InGaZnO$_4$ (amorphous, quench rate = 270 K/ps), Zn atom (bonded to 4 O; to 5 O without the defect; 2.57 Å from the defect) at interstitial H (charge -1; as a hydroxyl; nearest metals Ga at 2.4 Å, In at 2.5 Å, Zn at 2.6 Å, In at 2.7 Å and Zn at 2.7 Å)
functional: HSE06 on r2SCAN geometries
remark: such values missed their lab check; a learned potential made the glass; it may ionize in a larger cell; metals trap two of the electrons, and in HSE06 such forms are almost never as stable as charge +1; includes a lasting rearrangement of the glass
⁶⁷Zn C_Q: 37.9 MHz

amorphous In-Zn mixed oxide with a molar In-to-Zn ratio of 1:3, Zn atom (bonded to 4 O; 2.66 Å from the defect) at interstitial H (charge +1; as a hydroxyl; nearest metals Zn at 2.3 Å, In at 2.5 Å, Zn at 2.7 Å, Zn at 2.7 Å and Zn at 2.8 Å)
functional: HSE06 on r2SCAN geometries
remark: such values missed their lab check; a learned potential made the glass; includes a lasting rearrangement of the glass; the sign means little, as η is near 1
⁶⁷Zn C_Q: -19.3 MHz